DFT results

PBE0-D3(BJ)/SMD//B3LYP-D4 run on aqueous oxidation of the Si-H bond of Si(OSiH3)(SiH3)2-H (a cluster model of silicon's native oxide) by ClO⁻, extra explicit H2O: 3, etchant: 1 mol/L, reaction type: multistep oxidation (remark: this method missed its lab check) finished: relative Gibbs energy of the pre-reactive complex (25 °C, separated reactants as zero) = 30.8 kJ mol⁻¹, G(adduct intermediate) − G(separated reactants) at 25 °C = 26.7 kJ mol⁻¹, free energy of the second transition state with respect to the isolated reactants, H–O bond making, Si–H bond breaking and O–Cl bond breaking, 25 °C = 55.9 kJ mol⁻¹, G_rel of the product complex (25 °C, reference: infinitely separated reactants) = -387.9 kJ mol⁻¹
LC-ωPBE-D3(BJ)/SMD//B3LYP-D4 run on Si–Ge bond oxidation in SiF3-Ge(SiH3)3 (SiGe model cluster) by aqueous HO2⁻, extra explicit H2O: 3, etchant: 1 mol/L, reaction type: multistep oxidation (remark: this method missed its lab check) finished: relative Gibbs energy of the pre-reactive complex (25 °C, separated reactants as zero) = 21.1 kJ mol⁻¹, G(adduct intermediate) − G(separated reactants) at 25 °C = -54.4 kJ mol⁻¹, ΔG(isolated reactants → TS2) at 25 °C (Ge-O formation, Si-Ge and O-O cleavage and H transfer in TS2) = 4.9 kJ mol⁻¹, G_rel of the product complex (25 °C, reference: infinitely separated reactants) = -503.1 kJ mol⁻¹